DFT results

| formula | space group | case | functional | result |
|---|---|---|---|---|
| SnGe₅N₈ | No. 166 | - | PET-OMat-S+D3(BJ) (machine-learned potential) | lowest q = 0 optical phonon frequency ν_opt (minus sign if imaginary) 123.3 cm⁻¹ |
| In₈Te₃Se₃S₂ | No. 6 | - | SevenNet-l3i5+D3(BJ) (machine-learned potential) | lowest q = 0 optical phonon frequency ν_opt (minus sign if imaginary) 16.01 cm⁻¹ |
| L12 scandium trialuminide | - | under biaxial strain of +1.5% in the (001) plane | DFT-LDA | lowest q = 0 optical phonon frequency ν_opt (minus sign if imaginary) 230.8 cm⁻¹ |
| ScPb2BiO6 | Amm2 | - | DFT (PBEsol) | lowest q = 0 optical phonon frequency ν_opt (minus sign if imaginary) -59.76 cm⁻¹ |
| Sc₂GaN₃ | No. 71 | under uniaxial strain of +3.6% in the [100] direction, other dimensions fixed | DFT (PBEsol) | lowest q = 0 optical phonon frequency ν_opt (minus sign if imaginary) 86.66 cm⁻¹ |
| Mg₂CdZn₃Te₆ | No. 156 | - | MACE-MPA-0 (machine-learned potential) | lowest q = 0 optical phonon frequency ν_opt (minus sign if imaginary) 20.65 cm⁻¹ |
| barium titanate (BaTiO₃) | No. 221 | same cell size and shape as SrTiO₃ | r2SCAN meta-GGA | lowest q = 0 optical phonon frequency ν_opt (minus sign if imaginary) 115.3 cm⁻¹ |
| barium yttrium tantalate (Ba₂YTaO₆) | No. 225 | under uniaxial strain of +2% in the [110] direction, other dimensions fixed | DFT (PBE) | lowest q = 0 optical phonon frequency ν_opt (minus sign if imaginary) -80.54 cm⁻¹; ε∞ (isotropic average) 4.601; isotropically averaged refractive index n(λ → ∞) 2.145 |
| Cd₆S₃Se₂Te | No. 10 | - | PET-OMat-S (machine-learned potential) | lowest q = 0 optical phonon frequency ν_opt (minus sign if imaginary) -130.8 cm⁻¹ |
| Li₂ZnOSe | No. 123 | uniaxial [100] strain of -1.2% | MACE-MPA-0 (machine-learned potential) | lowest q = 0 optical phonon frequency ν_opt (minus sign if imaginary) -87.43 cm⁻¹ |
| InAlP2 | P-4m2 | +1% uniaxial strain along [110], other dimensions held | DFT (PBE) | lowest q = 0 optical phonon frequency ν_opt (minus sign if imaginary) 102.5 cm⁻¹ |
| stibnite (Sb2S3) | Pnma | on the lattice of Sb2Se3 | PBE+D3(BJ) | lowest q = 0 optical phonon frequency ν_opt (minus sign if imaginary) 10.14 cm⁻¹ |